Computed values

r2SCAN+D3(BJ)-ATM predicts that a Br_S center (site 1 of 7) in Mo2S7SeV2 (P1, #1) (1/14 substitution) has a density of states within about 0.4 eV of the Fermi level of 0.419 states/eV per atom.
PBEsol predicts that a Ge_Ga center in L12 Fe3Ga (Pm-3m, #221) (1/8 substitution) has a density of states within about 0.4 eV of the Fermi level of 0.650 states/eV per atom, a spin polarisation near the Fermi level of -18.00 %, a net spin moment of the cell of 54.71 μB and a largest spin moment on one atom of 2.353 μB.
r2SCAN predicts that a V_Ga^{0} center (site 2 of 3) in Ca2Ga4SnZn3 (P-4m2, #115) (cell size N_atoms = 30) has a density of states within about 0.4 eV of the Fermi level of 0.269 states/eV per atom.
PBEsol predicts that a V_Co^{0} center in filled skutterudite Co4Sb12Sn (cell size N_atoms = 34) has a density of states within about 0.4 eV of the Fermi level of 0.410 states/eV per atom.
PBEsol+SOC gives a V_Sc^{0} center in cubic Laves phase Co2Sc (cell size N_atoms = 24) a density of states within about 0.4 eV of the Fermi level of 1.245 states/eV per atom, a net spin moment of the cell of 16.14 μB, a largest spin moment on one atom of 1.355 μB and a largest orbital moment on one atom, in size of 0.092 μB.
HSE06 gives a Mg_i^{0} center in H16Mg7Ti (Fm-3m, #225) (cell size N_atoms = 24) a density of states within about 0.4 eV of the Fermi level of 0.052 states/eV per atom, a net spin moment of the cell of 0.137 μB and a largest spin moment on one atom of 0.216 μB.
HSE06 predicts that a Br_Se center (site 2 of 3) in a sheet of NiSe6Ta2 (1/18 substitution) has a density of states within about 0.4 eV of the Fermi level of 0.122 states/eV per atom.
PBEsol gives a Pd_Au center in AuCu (Pmma, #51) (1/16 substitution) a density of states within about 0.4 eV of the Fermi level of 0.284 states/eV per atom.
HSE06 predicts that Mg3Y2 (P4/mmm, #123) has a density of states within about 0.4 eV of the Fermi level of 0.648 states/eV per atom.
TM gives a Cu_Mg center in Mg2Pb (Fm-3m, #225) (1/16 substitution) a density of states within about 0.4 eV of the Fermi level of 0.174 states/eV per atom.
r2SCAN predicts that a V_Fe^{0} center in CuFeGa2Rh4 (P4/mmm, #123) (cell size N_atoms = 32) has a density of states within about 0.4 eV of the Fermi level of 0.626 states/eV per atom, a spin polarisation near the Fermi level of -15.25 %, a net spin moment of the cell of 14.84 μB and a largest spin moment on one atom of 3.465 μB.
r2SCAN predicts that a neutral Sc vacancy (site 5 of 5) in MgSc14Hf (P4/mmm) (32-atom cell) has a density of states within about 0.4 eV of the Fermi level of 1.625 states/eV per atom.